First-principles data

With MACE-MPA-0 (machine-learned potential), we obtain for mercury substituting for indium in SrScPt$_2$In (I-4m2) (1/5 substitution) a substitution energy of 0.48 eV.
Calculations on GaB2P3 (Imm2) with N12 yield an electron effective mass of 0.34 m_e.
With HSE06, we obtain for antimony substituting for silicon in Heusler MnCo$_2$Si (1/8 substitution) (remark: doubtful: it includes the strain energy of another functional's geometry) a substitution energy of 1.04 eV.
Calculations on a neutral niobium-on-molybdenum antisite defect in TaNb$_2$Mo$_2$Si$_{10}$ (Fmmm) (supercell size: 45 atoms, reference: pure elements) with PBEsol yield a formation energy of 0.03 eV.
With PBEsol, we obtain for Zn$_2$Cr$_3$AlSe$_8$ (R-3m) a calculated gap between filled and empty levels of 0.149 eV.
Calculations on nickel substituting for silver in Ca$_2$Ag$_6$Zn (P-3m1) (1/18 substitution) with PBEsol yield a substitution energy of 0.43 eV.
Calculations on Mn substituting for Sn in AgCu2SnSe4 (I-42m) (1 in 4) with optPBE-vdW yield a density of states within about 0.4 eV of the Fermi level of 0.557 states/eV per atom, a spin polarisation near the Fermi level of 6.83 %, a net spin moment of the cell of 2.454 μB and a largest spin moment on one atom of 3.397 μB.
Calculations on In4AlGaAs2Sb4 (C222) with PET-OMAD-S (machine-learned potential) yield an elastic Debye temperature of 206.4 K.
With r²SCAN, we obtain for nickel substituting for silver (6-fold site) in MgLaAg (P-62m) (1/9 substitution) a lattice constant a of 7.870 Å, a lattice constant c of 4.338 Å, a mean distance from the doped site to its 6 nearest neighbours of 2.776 Å and a change in volume per atom of -1.512 %.
With r²SCAN, we obtain for RbMnI3 (P-1) a lattice constant a of 7.586 Å, a lattice constant b of 7.872 Å and a lattice constant c of 8.689 Å.
Calculations on the (11-20) surface of WMo$_2$Ru$_3$ (P-6m2) (film thickness 6.9 Å) with HSE06 yield a density of states within about 0.2 eV of the Fermi level of 0.827 states/eV per atom.
Calculations on MgHg$_2$SSe$_2$ (Cmc2$_1$) with r²SCAN+D3(BJ)-ATM yield a volume of 26.8 Å³/atom.
Calculations on the (010) surface of Zr$_3$Co$_2$Ga$_4$ (C2/m) (film thickness 8.1 Å) with HSE06 yield a work function of 4.15 eV.
Calculations on Sr3VPO8 (R3m) with LAK (remark: doubtful) yield an electron effective mass of 5.95 m_e.
With LDA, we obtain for a (11-20)-oriented film of YTlGeBr$_6$ (film thickness ~14 Å, plane indexed on the ordered lattice, I replacing the outermost Br atoms) an ionization potential of 6.57 eV.
With HSE06, we obtain for SrGa$_4$O$_7$ (C2/c) (remark: doubtful: it includes the strain energy of another functional's geometry) a formation energy of -2.19 eV/atom.
With r²SCAN, we obtain for orthorhombic calcium zirconium trioxide a calculated band gap of 4.56 eV.
Calculations on palladium substituting for nickel in NiAlGe (F-43m) (1/8 substitution) with r²SCAN yield a density of states within about 0.4 eV of the Fermi level of 0.312 states/eV per atom.
With HISS, we obtain for a two-dimensional crystal of ULi2Br6 (P-31c, no. 163) (layer count 1) (remark: not the ground state) an electron affinity of 4.26 eV.
With MEAM (force field), we obtain for the (100) surface of MnCoNi$_2$ (I4/mmm) (film thickness 3.5 Å) a surface energy of 1.86 J/m2.
With PBEsol, we obtain for K2PbSn2Se4 (C2/m) a bulk modulus of 23 GPa.
With PBEsol, we obtain for O substituting for N in a sheet of HfNAt (1 in 8) (remark: doubtful) a work function of 3.32 eV.
With MS2, we obtain for Mg$_2$InSbO$_6$ (R3) a calculated widest gap near the Fermi level of 2.803 eV and a calculated gap between filled and empty levels of 2.803 eV.
Calculations on cobalt substituting for gallium in orthorhombic lanthanum gallium oxide (1/8 substitution) with HSE06 (remark: doubtful: two programs disagree under PBEsol) yield a substitution energy of 1.67 eV.
With PBEsol, we obtain for Na substituting for Zr (next to 12 Al and 4 Zr) in YZr3Al8 (R3m) (1 in 12) a density of states within about 0.4 eV of the Fermi level of 0.427 states/eV per atom.
Calculations on the (110) surface of Fe$_4$Pt$_5$ (I4/mmm) (film thickness 22.7 Å) with PBEsol yield a work function of 5.00 eV.
Calculations on the (100) surface of CoTi$_2$Ge$_2$ (P4/mbm) (film thickness 9.1 Å) with r²SCAN+rVV10 yield a calculated band gap of 0.00 eV.
Calculations on LaPd$_4$Pt$_2$Sb (P-4m2) with r²SCAN yield a density of states within about 0.4 eV of the Fermi level of 0.350 states/eV per atom and an energy of mixing from LaPd6Sb and LaPt6Sb in the P4/mmm structure of -16.88 meV/atom.
Calculations on the (010) surface of ordered Mg$_{0.5}$Cd$_{0.5}$Te (C2/m) (film thickness 8.4 Å) with HSE06 yield a calculated smallest direct gap of 1.006 eV.
Calculations on vanadium substituting for yttrium in AlB2-type yttrium diboride (1/8 substitution) with r²SCAN yield a density of states within about 0.4 eV of the Fermi level of 0.286 states/eV per atom.
With HSE06, we obtain for gold substituting for zinc in kesterite CZGeS (1/4 substitution) (remark: doubtful: it includes the strain energy of another functional's geometry) a substitution energy of 2.75 eV.
With MACE-MPA-0 (machine-learned potential), we obtain for CaScMg$_4$Cu$_4$ (P-1) a shear modulus (Hill average) of 16.31 GPa, a Young's modulus (Hill average) of 43.92 GPa, a highest zone-centre vibration of the computed cell of 244.6 cm⁻¹, a Poisson's ratio (Hill average) of 0.346, a longitudinal speed of sound in a polycrystal of 4.401 km/s and a transverse speed of sound in a polycrystal of 2.135 km/s.